Crystal  Symmetry  Case  Functional  Remark  Electron affinity (EA) [eV]
Sn2HfSiO6  R3  sheet, 1 layer  r²SCAN  -  1.70
Cs2VF4  I4/mmm  (100) surface, 10.6 Å film  r2SCAN+D3(BJ)-ATM  not the ground state  0.57
As₃Ga₆P₂Sb(010) surface  Cm, monoclinic  12.0 Å film  r²SCAN  -  3.86
Be3N2  P63/mmc  (10-10) surface, 7.4 Å film  GGA-PBEsol  -  2.26
Cd4HgSe2Te3  R3m  (010) surface, 4.5 Å film  r2SCAN+D3(BJ)  -  3.51
PbTi2O5  Pmmn  (100) surface, 3.7 Å film  GGA-PBEsol  -  2.93
Al₃AsSb₂(100) surface  I-4m2, tetragonal  4.3 Å film  r²SCAN  -  3.65
AgCuF₃(100) surface  Pnma, orthorhombic  8.3 Å film  r²SCAN  doubtful  6.03